Relaxed structures from a DFT study of the aqueous equilibrium [TaO(C6H4O2)(OH)2(H2O)]⁻ ⇌ [TaO(C6H4O2)(OH)3]²⁻ + H⁺; ligand, in any protonation state: catecholate

They can include metastable forms and fragments. Learned potentials proposed many of the starting structures.

A dissolved species (6 C, 7 H, 6 O and 1 Ta atoms, charge -2, singlet), relaxed in B3LYP-D4 in a continuum of water:
20
pbc="F F F"
Ta -0.004 -2.174 0.885
O 0.355 -0.021 1.227
C 0.186 0.763 0.161
C 0.352 2.155 0.148
C 0.142 2.879 -1.039
C -0.233 2.221 -2.213
C -0.402 0.825 -2.216
C -0.195 0.098 -1.041
O -0.33 -1.239 -0.948
H 0.646 2.665 1.07
H 0.278 3.964 -1.038
H -0.394 2.787 -3.135
H -0.696 0.296 -3.127
O 0.436 -2.504 2.841
O -0.386 -3.8 0.199
O 1.994 -2.279 0.576
O -1.903 -1.761 1.478
H -0.32 -2.471 3.443
H 2.512 -1.503 0.833
H -2.039 -0.899 1.896

A dissolved species (6 C, 9 H, 7 O and 1 Ta atoms, charge -2, singlet), relaxed in B3LYP-D4 in a continuum of water:
23
pbc="F F F"
Ta -1.755 0.324 0.889
O 0.15 1.255 0.539
C 1.082 0.593 -0.156
C 2.373 1.057 -0.424
C 3.252 0.258 -1.176
C 2.843 -0.992 -1.651
C 1.546 -1.466 -1.381
C 0.668 -0.675 -0.635
O -0.587 -1.009 -0.309
H 2.683 2.037 -0.051
H 4.262 0.621 -1.39
H 3.531 -1.608 -2.236
H 1.215 -2.441 -1.749
O -2.914 -1.338 0.467
O -3.425 0.449 2.077
O -0.834 -0.533 2.477
O -2.413 1.117 -0.866
O -1.861 2.242 1.592
H -2.412 -1.913 -0.128
H -3.915 -0.382 2.005
H 0.093 -0.786 2.364
H -2.532 0.49 -1.593
H -1.048 2.699 1.334

A dissolved species (6 C, 5 H, 5 O and 1 Ta atoms, charge -2, singlet), relaxed in B3LYP-D4 in a continuum of water:
17
pbc="F F F"
Ta 1.167 -0.706 -2.33
O -0.415 0.471 -1.634
C -0.648 0.53 -0.311
C -1.695 1.233 0.289
C -1.824 1.219 1.69
C -0.913 0.509 2.477
C 0.144 -0.2 1.878
C 0.278 -0.193 0.487
O 1.243 -0.828 -0.2
H -2.401 1.785 -0.336
H -2.645 1.768 2.16
H -1.019 0.502 3.565
H 0.862 -0.758 2.485
O 2.929 -1.665 -2.118
O 1.759 0.549 -3.511
O 0.171 -1.941 -3.222
H 3.006 -2.275 -1.37

A dissolved species (6 C, 7 H, 6 O and 1 Ta atoms, charge -2, singlet), relaxed in B3LYP-D4 in a continuum of water:
20
pbc="F F F"
Ta -0.043 -0.829 -2.259
O -0.592 -1.168 -0.141
C -0.22 -0.195 0.694
C -0.472 -0.18 2.073
C -0.035 0.899 2.86
C 0.655 1.966 2.279
C 0.916 1.966 0.897
C 0.484 0.898 0.106
O 0.688 0.818 -1.222
H -1.013 -1.018 2.522
H -0.239 0.899 3.935
H 0.994 2.804 2.893
H 1.454 2.794 0.427
O 1.685 -1.806 -1.78
O 0.517 -0.312 -3.892
O -0.943 -2.58 -2.653
O -1.837 0.137 -2.372
H 1.732 -2.155 -0.879
H -1.358 -3.056 -1.92
H -2.374 0.118 -1.568

A dissolved species (6 C, 7 H, 6 O and 1 Ta atoms, charge -2, singlet), relaxed in B3LYP-D4 in a continuum of water:
20
pbc="F F F"
Ta -1.013 -2.043 0.093
O -1.134 -0.263 -0.984
C -0.317 0.758 -0.663
C -0.304 1.99 -1.32
C 0.589 2.994 -0.905
C 1.462 2.759 0.161
C 1.456 1.521 0.828
C 0.57 0.513 0.426
O 0.475 -0.696 0.984
H -0.993 2.16 -2.153
H 0.598 3.958 -1.421
H 2.157 3.54 0.482
H 2.136 1.332 1.663
O -0.481 -3.466 1.441
O -2.305 -2.807 -0.908
O 0.583 -2.65 -1.023
O -2.277 -1.371 1.533
H 0.276 -4.01 1.184
H 0.391 -3.326 -1.688
H -1.87 -0.895 2.271

A dissolved species (6 C, 9 H, 7 O and 1 Ta atoms, charge -2, singlet), relaxed in B3LYP-D4 in a continuum of water:
23
pbc="F F F"
Ta -1.289 0.468 -1.338
O 0.113 1.174 0.119
C 0.82 0.29 0.833
C 1.755 0.61 1.821
C 2.423 -0.426 2.498
C 2.155 -1.764 2.189
C 1.214 -2.09 1.196
C 0.55 -1.064 0.519
O -0.362 -1.235 -0.447
H 1.957 1.659 2.056
H 3.156 -0.179 3.271
H 2.678 -2.564 2.721
H 0.997 -3.132 0.947
O -2.595 0.255 0.207
O -2.865 1.02 -2.54
O -1.84 -1.175 -2.426
O -1.397 2.533 -1.284
O 0.224 0.645 -2.688
H -3.451 0.691 0.09
H 0.83 1.387 -2.551
H -1.333 -1.932 -2.099
H -2.998 1.974 -2.447
H -0.743 2.854 -0.647

A dissolved species (6 C, 7 H, 6 O and 1 Ta atoms, charge -2, singlet), relaxed in B3LYP-D4 in a continuum of water:
20
pbc="F F F"
Ta 1.686 -1.327 -0.553
O 0.561 -0.747 1.105
C -0.453 0.121 0.937
C -1.277 0.579 1.968
C -2.31 1.489 1.684
C -2.514 1.933 0.374
C -1.691 1.476 -0.67
C -0.657 0.57 -0.4
O 0.184 0.067 -1.307
H -1.106 0.222 2.988
H -2.954 1.845 2.492
H -3.318 2.641 0.155
H -1.846 1.819 -1.697
O 2.845 0.35 -0.414
O 2.733 -2.386 0.465
O 2.404 -1.545 -2.44
O 0.325 -2.746 -1.078
H 3.728 0.22 -0.041
H 3.097 -0.918 -2.69
H 0.563 -3.662 -0.879

A dissolved species with 12 outer waters (6 C, 31 H, 18 O and 1 Ta atoms, charge -2, singlet), relaxed in B3LYP-D4 in a continuum of water:
56
pbc="F F F"
Ta -0.219 -0.006 -0.338
O -0.659 -0.543 1.794
C -0.233 0.364 2.694
C -0.333 0.213 4.08
C 0.144 1.227 4.927
C 0.716 2.385 4.392
C 0.821 2.545 3.001
C 0.349 1.539 2.156
O 0.406 1.598 0.809
H -0.784 -0.696 4.488
H 0.064 1.106 6.011
H 1.086 3.171 5.055
H 1.268 3.444 2.568
O 1.574 -0.913 0.067
O 0.354 0.692 -1.904
O -0.967 -1.813 -0.822
O -2.087 0.712 -0.44
H 1.584 -1.529 0.82
H -0.418 -2.619 -0.681
H -2.707 0.471 0.273
O 0.671 -2.863 2.114
H 0.098 -2.05 2.096
H 1.088 -2.877 2.988
O 0.635 -4.067 -0.433
H 0.815 -3.763 0.481
H 1.342 -3.664 -0.985
O 2.486 2.342 -2.147
H 1.69 1.751 -2.171
H 3.02 1.927 -1.434
O 0.956 -1.118 -3.894
H 0.1 -1.6 -3.902
H 0.791 -0.404 -3.23
O 2.456 -2.509 -1.949
H 2.227 -1.877 -1.221
H 1.974 -2.13 -2.72
O -3.397 -0.673 1.86
H -2.413 -0.683 1.94
H -3.57 -1.382 1.201
O -3.506 -2.546 -0.22
H -3.463 -3.475 0.053
H -2.57 -2.305 -0.453
O -1.893 3.29 -1.438
H -0.986 3.562 -1.167
H -2.015 2.397 -1.035
O 0.723 3.918 -0.559
H 0.63 3.143 0.048
H 1.383 3.582 -1.205
O -1.578 -2.255 -3.452
H -1.412 -2.095 -2.488
H -1.659 -3.217 -3.533
O 3.637 0.861 -0.023
H 4.428 0.356 -0.263
H 2.911 0.185 0.037
O -1.63 2.674 -4.108
H -2.189 3.302 -4.587
H -1.739 2.919 -3.155

A dissolved species with 12 outer waters (6 C, 31 H, 18 O and 1 Ta atoms, charge -2, singlet), relaxed in B3LYP-D4 in a continuum of water:
56
pbc="F F F"
Ta 0.28 -0.898 -0.262
O -0.884 -0.834 1.64
C -0.653 0.248 2.408
C -1.282 0.499 3.631
C -0.97 1.666 4.349
C -0.034 2.575 3.848
C 0.605 2.33 2.621
C 0.299 1.171 1.904
O 0.856 0.854 0.716
H -2.013 -0.218 4.012
H -1.464 1.859 5.304
H 0.207 3.482 4.409
H 1.341 3.03 2.218
O 1.607 -1.975 0.817
O 1.403 -0.568 -1.642
O -0.645 -2.607 -0.737
O -1.356 0.061 -1.013
H 1.249 -2.455 1.587
H -0.072 -3.368 -0.989
H -2.207 -0.164 -0.592
O 1.219 1.594 -3.256
H 1.389 0.782 -2.713
H 0.269 1.486 -3.495
O 4.083 -2.719 0.127
H 3.171 -2.465 0.444
H 4.238 -3.604 0.49
O 1.208 3.021 -0.879
H 1.185 2.234 -0.278
H 1.243 2.623 -1.784
O -3.254 -3.157 -0.808
H -3.384 -3.999 -0.347
H -2.267 -3.006 -0.8
O -0.115 -3.07 2.934
H -0.549 -3.832 2.523
H -0.525 -2.279 2.495
O 1.065 -4.602 -1.649
H 1.767 -3.973 -1.959
H 1.48 -5.099 -0.928
O -1.5 0.981 -3.601
H -1.982 1.831 -3.497
H -1.494 0.598 -2.688
O 2.923 -2.721 -2.417
H 3.483 -2.784 -1.61
H 2.37 -1.921 -2.232
O -3.491 -0.878 0.793
H -2.601 -0.915 1.218
H -3.537 -1.714 0.278
O -2.765 3.431 -2.958
H -2.346 3.296 -2.067
H -2.298 4.188 -3.342
O 3.23 4.689 -0.104
H 2.496 4.096 -0.402
H 2.784 5.484 0.223
O -1.588 2.806 -0.584
H -1.525 1.826 -0.692
H -0.649 3.084 -0.664
